Computed values

With phonons alone in r2SCAN, at 300 K, we obtain for InY3N2 (space group #194) an electron λ_mfp (300 K, r2SCAN, any SOC correction applied) of 6.3 nm and a phonon-limited electrical resistivity at room temperature of 34.90 uOhm cm. With phonons alone in r2SCAN, at 300 K, we obtain for Sc4NiN3 (space group #123) an electron λ_mfp (300 K, r2SCAN, any SOC correction applied) of 14.2 nm and a phonon contribution to the electrical resistivity at room temperature at the r2SCAN level, with any spin-orbit coupling (SOC) correction included of 17.48 uOhm cm. With the Boltzmann equation for a metal (on r2SCAN's electron-phonon coupling, with PBEsol's spin-orbit correction), we obtain for PtPd4Li5 (space group #83) an electron λ_mfp (300 K, r2SCAN, any SOC correction applied) of 21.5 nm, a phonon contribution to the electrical resistivity at room temperature at the r2SCAN level, with any spin-orbit coupling (SOC) correction included of 5.18 uOhm cm, an electrical resistivity of a square nanowire 8 nm wide at room temperature (r2SCAN, with any SOC correction) of 10.5 uOhm cm, a Drude momentum relaxation time of electrons at room temperature in r2SCAN, with any spin-orbit coupling correction included of 21.9 fs, a ratio of worst-direction to best-direction resistivity in r2SCAN, after any SOC correction of 1.14 and a lowest principal value of ρe-ph at room temperature from r2SCAN with any correction for spin-orbit interaction of 4.77 uOhm cm. With phonons alone in r2SCAN, at 300 K, we obtain for Ga2Ni2CoGe (space group #65) an electron λ_mfp (300 K, r2SCAN, any SOC correction applied) of 16.5 nm and a phonon contribution to the electrical resistivity at room temperature at the r2SCAN level, with any spin-orbit coupling (SOC) correction included of 8.94 uOhm cm.